crystal; space group; case; method; remark; A_iso(¹⁷⁷Hf) [MHz]; dipolar ¹⁷⁷Hf hyperfine coupling constant T (A∥ = a_iso + 2T) [MHz]
HfO₂; #29; Y_Hf, charge 0, spin 1/2, about C1 symmetry, nucleus: Hf with 7 O at 2.03 to 2.25 Å, 2.25 Å from the atom with the most spin; PBEsol on HSE06 geometries; "a lower, rearranged state exists; the defect's images may have set the spin's place; the electron may be partly the host's own; the isotropic part lacks core polarization"; -7.34; 0.43